Calculated properties

- Lu$_{3}$Pd$_{2}$Ga$_{9}$ intermetallic [Immm], r2SCAN-optimized geometry with lattice parameters a < b < c: LAK + Boltzmann transport with a constant relaxation time (remark: the same calculation in r2SCAN missed its lab check on Hall coefficients for a constant mean free path; a component's sign depends on the scattering that is assumed) ordinary weak-field Hall coefficient at 295 K (negative if electron-like) (field along a) 8.18 ×10⁻¹⁰ m³/C, ordinary weak-field Hall coefficient at 295 K (negative if electron-like) (field along b) 6.11 ×10⁻¹⁰ m³/C, ordinary weak-field Hall coefficient at 295 K (negative if electron-like) (field along c) 4.64 ×10⁻¹⁰ m³/C, ordinary weak-field Hall coefficient at 295 K (negative if electron-like) (averaged over directions) 6.31 ×10⁻¹⁰ m³/C
- V$_{2}$GaC MAX phase, crystal structure from r2SCAN: PBEsol + Boltzmann transport with a constant relaxation time (remark: the same calculation in r2SCAN missed its lab check on Hall coefficients for a constant mean free path) ordinary weak-field Hall coefficient at 295 K (negative if electron-like) (field along a) -3.44 ×10⁻¹⁰ m³/C, ordinary weak-field Hall coefficient at 295 K (negative if electron-like) (field along c) -0.002 ×10⁻¹⁰ m³/C, ordinary weak-field Hall coefficient at 295 K (negative if electron-like) (averaged over directions) -2.30 ×10⁻¹⁰ m³/C
- NaHg [Cmcm], r2SCAN structure, axes c < a < b: PBEsol + Boltzmann transport with a constant relaxation time (remark: the same calculation in r2SCAN missed its lab check on Hall coefficients for a constant mean free path; so anisotropic that a polycrystal's value can lie far from the mean) ordinary weak-field Hall coefficient at 295 K (negative if electron-like) (field along a) -2.29 ×10⁻¹⁰ m³/C, ordinary weak-field Hall coefficient at 295 K (negative if electron-like) (field along b) -2.58 ×10⁻¹⁰ m³/C, ordinary weak-field Hall coefficient at 295 K (negative if electron-like) (field along c) -2.13 ×10⁻¹⁰ m³/C, ordinary weak-field Hall coefficient at 295 K (negative if electron-like) (averaged over directions) -2.33 ×10⁻¹⁰ m³/C
- lutetium rhodium germanide (LuRhGe) [Pnma], relaxed using the r2SCAN functional, b the shortest axis and c the longest: HSE06 + Boltzmann transport with a constant relaxation time (remark: the same calculation in r2SCAN missed its lab check on Hall coefficients for a constant mean free path) ordinary weak-field Hall coefficient at 295 K (negative if electron-like) (field along a) 4.89 ×10⁻¹⁰ m³/C, ordinary weak-field Hall coefficient at 295 K (negative if electron-like) (field along b) 3.41 ×10⁻¹⁰ m³/C, ordinary weak-field Hall coefficient at 295 K (negative if electron-like) (field along c) -2.27 ×10⁻¹⁰ m³/C, ordinary weak-field Hall coefficient at 295 K (negative if electron-like) (averaged over directions) 2.01 ×10⁻¹⁰ m³/C
- η-AuSn$_{4}$ [Ccce], r2SCAN-relaxed structure, c < a < b: HSE06 + Boltzmann transport with a constant mean free path (remark: the same calculation in r2SCAN missed its lab check) ordinary weak-field Hall coefficient at 295 K (negative if electron-like) (field along a) 1.15 ×10⁻¹⁰ m³/C, ordinary weak-field Hall coefficient at 295 K (negative if electron-like) (field along b) -0.921 ×10⁻¹⁰ m³/C, ordinary weak-field Hall coefficient at 295 K (negative if electron-like) (field along c) -1.04 ×10⁻¹⁰ m³/C, ordinary weak-field Hall coefficient at 295 K (negative if electron-like) (averaged over directions) -0.270 ×10⁻¹⁰ m³/C
- CrB-type ZrAl, r2SCAN-optimized geometry with lattice parameters a < c < b: LAK + Boltzmann transport with a constant relaxation time (remark: the same calculation in r2SCAN missed its lab check on Hall coefficients for a constant mean free path; so anisotropic that a polycrystal's value can lie far from the mean) ordinary weak-field Hall coefficient at 295 K (negative if electron-like) (field along a) 11.5 ×10⁻¹⁰ m³/C, ordinary weak-field Hall coefficient at 295 K (negative if electron-like) (field along b) 0.519 ×10⁻¹⁰ m³/C, ordinary weak-field Hall coefficient at 295 K (negative if electron-like) (field along c) 0.674 ×10⁻¹⁰ m³/C, ordinary weak-field Hall coefficient at 295 K (negative if electron-like) (averaged over directions) 4.23 ×10⁻¹⁰ m³/C
- Ca$_{3}$Ga$_{5}$ intermetallic [Cmcm], r2SCAN-optimized geometry with lattice parameters a < b < c: HSE06 + Boltzmann transport with a constant relaxation time (remark: the same calculation in r2SCAN missed its lab check on Hall coefficients for a constant mean free path; so anisotropic that a polycrystal's value can lie far from the mean) ordinary weak-field Hall coefficient at 295 K (negative if electron-like) (field along a) -3.60 ×10⁻¹⁰ m³/C, ordinary weak-field Hall coefficient at 295 K (negative if electron-like) (field along b) 6.76 ×10⁻¹⁰ m³/C, ordinary weak-field Hall coefficient at 295 K (negative if electron-like) (field along c) 10.8 ×10⁻¹⁰ m³/C, ordinary weak-field Hall coefficient at 295 K (negative if electron-like) (averaged over directions) 4.64 ×10⁻¹⁰ m³/C
- rock-salt YSb [Fm-3m], crystal structure from r2SCAN: r²SCAN + Boltzmann transport with a constant relaxation time (remark: this method missed its lab check on Hall coefficients for a constant mean free path; without dispersion, so weakly bound layers or chains may lie too far apart; the mean Hall coefficient's sign depends on the scattering that is assumed) ordinary weak-field Hall coefficient at 295 K (negative if electron-like) 6.27 ×10⁻¹⁰ m³/C
- CaPtAl intermetallic [Pnma], relaxed using the r2SCAN functional, b the shortest axis and c the longest: PBEsol + Boltzmann transport with a constant relaxation time (remark: the same calculation in r2SCAN missed its lab check on Hall coefficients for a constant mean free path; the mean Hall coefficient's sign depends on the scattering that is assumed; so anisotropic that a polycrystal's value can lie far from the mean) ordinary weak-field Hall coefficient at 295 K (negative if electron-like) (field along a) 3.94 ×10⁻¹⁰ m³/C, ordinary weak-field Hall coefficient at 295 K (negative if electron-like) (field along b) 0.096 ×10⁻¹⁰ m³/C, ordinary weak-field Hall coefficient at 295 K (negative if electron-like) (field along c) 2.78 ×10⁻¹⁰ m³/C, ordinary weak-field Hall coefficient at 295 K (negative if electron-like) (averaged over directions) 2.27 ×10⁻¹⁰ m³/C
- SrIn$_{3}$ intermetallic [P6$_{3}$/mmc], crystal structure from r2SCAN: PBEsol + Boltzmann transport with a constant relaxation time (remark: the same calculation in r2SCAN missed its lab check on Hall coefficients for a constant mean free path) ordinary weak-field Hall coefficient at 295 K (negative if electron-like) (field along a) 0.971 ×10⁻¹⁰ m³/C, ordinary weak-field Hall coefficient at 295 K (negative if electron-like) (field along c) 6.45 ×10⁻¹⁰ m³/C, ordinary weak-field Hall coefficient at 295 K (negative if electron-like) (averaged over directions) 2.80 ×10⁻¹⁰ m³/C
- calcium cadmium germanide (CaCdGe) [P-62m], crystal structure from r2SCAN: PBEsol + Boltzmann transport with a constant relaxation time (remark: the same calculation in r2SCAN missed its lab check on Hall coefficients for a constant mean free path; a component's sign depends on the scattering that is assumed) ordinary weak-field Hall coefficient at 295 K (negative if electron-like) (field along a) -30.1 ×10⁻¹⁰ m³/C, ordinary weak-field Hall coefficient at 295 K (negative if electron-like) (field along c) -0.680 ×10⁻¹⁰ m³/C, ordinary weak-field Hall coefficient at 295 K (negative if electron-like) (averaged over directions) -20.3 ×10⁻¹⁰ m³/C
- barium palladium germanide (BaPdGe$_{3}$) [I4mm], crystal structure from r2SCAN: LAK + Boltzmann transport with a constant relaxation time (remark: the same calculation in r2SCAN missed its lab check on Hall coefficients for a constant mean free path; the mean Hall coefficient's sign depends on the scattering that is assumed) ordinary weak-field Hall coefficient at 295 K (negative if electron-like) (field along a) 2.09 ×10⁻¹⁰ m³/C, ordinary weak-field Hall coefficient at 295 K (negative if electron-like) (field along c) 2.90 ×10⁻¹⁰ m³/C, ordinary weak-field Hall coefficient at 295 K (negative if electron-like) (averaged over directions) 2.36 ×10⁻¹⁰ m³/C